Simulation summary

According to r²SCAN+rVV10 with HSE06 band edges, Bi at the Cd position (Bi_{Cd}) in ordered Mg0.75Cd0.25Te (P-43m) (alloy with an ordered atomic arrangement) has a highest stable charge of 1 e and a lowest stable charge of -1 e.

At the DFT (PBEsol) level, a single Bi adatom on Hf(0001) (remark: the same calculation in r2SCAN+rVV10 missed its lab check on metal adatoms) shows an adsorption energy from the free atom (negative if bound) of -4.288 eV.

At the hybrid DFT (HSE06) level, a Ga–Mg defect pair (Ga_{Al}–Mg_{Al}) in alpha-alumina (R-3c) (charge +2, spin 3/2, about C1 symmetry, nucleus: Ga with 6 O at 1.87 to 2.08 Å, part of the defect, 4.92 Å from the atom with the most spin) (remark: the sign means little, as η is near 1) shows a quadrupole coupling eQVzz/h of ⁶⁹Ga of 13.1 MHz and a field-gradient asymmetry η of 0.97.

According to HSE06 ΔSCF on r²SCAN geometries, a Ga–Te defect pair (Ga_{As}–Te_{As}) in zincblende gallium arsenide (charge -1, atom: Te with 4 Ga at 2.64 to 2.74 Å, part of the defect) (remark: such values missed their lab check, which had only other elements; one k-point can split like atoms by about 0.3 eV) has a core-level Te 3d binding-energy shift (relative to Te on As's site at charge +1) of -0.58 eV.

At the hybrid DFT (HSE06) level, Ir at the Ga position (Ir_{Ga}) in IGZO (InGaZnO4) (P2/m) (Ga and Zn ordered in rows, charge 0, spin 1, about Cs symmetry, nucleus: Ir with 5 O at 2.02 to 2.10 Å, part of the defect and with the most spin) (remark: transition-metal guests' couplings missed their lab check; the orbital term is left out, and may be large; the isotropic part lacks core polarization; in a test radical the isotropic part was over 25% off the all-electron value) shows an axial ¹⁹³Ir hyperfine coupling b (A∥ = a + 2b) of -22.1 MHz.

At the rev-vdW-DF2 level, CH3CCH2 adsorbed on Al-terminated NiAl(100) shows a net Bader charge on the adsorbate of -2.11 e, a work function change on adsorption (one adsorbate per 1.0 nm²) of -0.17 eV and a highest harmonic wavenumber of the adsorbate of 2955 cm-1.

At the HSE06 on r²SCAN geometries level, an O atom (bonded to 1 In, 2 Ga and 1 Zn at 1.91 to 2.28 Å) in amorphous indium gallium zinc oxide with an atomic ratio of In:Ga:Zn = 1:1:4 (defect-free, melt-quenched sample 6) (remark: such values missed their lab check; a learned potential made the glass) shows a quadrupole coupling C_Q of ¹⁷O of 2.68 MHz.

At the rev-vdW-DF2 level, substitutional Sc at the Ta site 4.2 Å below the Si-terminated TaSi2(10-12) surface (remark: this method missed its lab check on pure metals) shows a substitution energy (Sc taken from solid Sc, Ta returned to solid Ta) of 0.32 eV.

At the hybrid DFT (HSE06) level, a Si dangling bond (backed by two O and one Si) near the interface of SiO2 on Si(111) (1.4 Å into the amorphous SiO2 from interface 1, total charge 0, reaction: Si-H + H′2 → Si-H′ + HH′) (remark: one path at one site in one model; this method missed its lab check) shows a forward barrier of 2.04 eV, a reverse barrier of 2.04 eV and a reaction energy (final less initial state) of 0.00 eV.

According to DFT (PBEsol), RuAl (CsCl-type) Σ7(321)[-111] STGB with Mn substituted for Ru (solute coverage 3.0 atoms/nm²) has a magnetic moment of the Mn solute of 2.80 μB.

At the binary-encounter-Bethe (BEB) theory on G0W0 levels//ωB97X-D3(BJ) level, gaseous TaO(OH)(OtBu)2 (name: bis(tert-butoxo)(hydroxo)oxotantalum) (remark: not checked against measurements) shows a total electron-impact ionization cross section at 12 eV of 0.563 Å², a total electron-impact ionization cross section at 15 eV of 3.64 Å², a total electron-impact ionization cross section at 20 eV of 11.2 Å², a total electron-impact ionization cross section at 30 eV of 22.3 Å², a total electron-impact ionization cross section at 50 eV of 31.9 Å² and a total electron-impact ionization cross section at 70 eV of 34.4 Å².

According to DFT (r2SCAN), O on C's site next to Ti on Si's site in 4H-SiC (P63mc) (in its lowest form at each charge) (remark: not checked against measurements) has a lowest principal value of the elastic dipole (positive if it expands the crystal) (charge +2, Fermi level at the valence band top) of -6.6 eV, a middle principal value of the elastic dipole (positive if it expands the crystal) (charge +2, Fermi level at the valence band top) of 6.0 eV and a highest principal value of the elastic dipole (positive if it expands the crystal) (charge +2, Fermi level at the valence band top) of 13.2 eV.